formula & system & method & remark & dissociation energy (T = 0 K) [eV] \\
\hline
gas-phase dissociation MoF5(SMe)⁻ → MoF4(SMe)⁻ + F & - & ωB97M-V//ωB97X-D3(BJ) & not checked against measurements & 4.13 \\
gas-phase dissociation HfF4(py)⁻ → HfF3(py) + F⁻ & py: pyridine & ωB97M-V//ωB97X-D3(BJ) & not checked against measurements & 4.37 \\
gas-phase dissociation AlH(nBu)⁻ → Al(nBu) + H⁻ & - & ωB97M-V//ωB97X-D3(BJ) & not checked against measurements & 2.18 \\
gas-phase Cl-loss channel [SnFCl$_2$]⁺ → [SnFCl]⁺ + Cl & - & ωB97M-V//ωB97X-D3(BJ) & not checked against measurements & 3.09 \\
loss of F⁻ from gaseous SeOF$_3$⁻ to give SeOF$_2$ & - & ωB97M-V//ωB97X-D3(BJ) & not checked against measurements & 2.64 \\
gas-phase reaction GeH$_2$I⁻ → GeH$_2$⁻ + I & - & ωB97M-V//ωB97X-D3(BJ) & not checked against measurements & 3.24 \\
the gas-phase dissociation IrCl2Br2⁺ → IrClBr2⁺ + Cl & - & ωB97M-V//ωB97X-D3(BJ) & not checked against measurements; a ground state's spin is unsure & 2.44 \\
gas-phase dissociation Rh(EtCp)(C2H4)⁻ → Rh(C2H4) + EtCp⁻ & - & ωB97M-V//ωB97X-D3(BJ) & not checked against measurements & 2.50 \\
gas-phase dissociation CuCl(NMe3)⁺ → Cu(NMe3)⁺ + Cl & - & ωB97M-V//ωB97X-D3(BJ) & not checked against measurements; the double hybrid and the other functionals disagree & 1.98 \\
loss of O⁻ from gaseous WO$_2$⁻ to give WO & - & ωB97M-V//ωB97X-D3(BJ) & not checked against measurements; a ground state's spin is unsure & 7.27 \\
gas-phase dissociation ReO2(NMe2)⁻ → ReO(NMe2)⁻ + O & - & ωB97M-V//ωB97X-D3(BJ) & not checked against measurements & 7.28 \\
the gas-phase dissociation Si(OMe)3(OEt)⁺ → Si(OMe)2(OEt)⁺ + OCH3 & - & ωB97M-V//ωB97X-D3(BJ) & not checked against measurements & 1.75 \\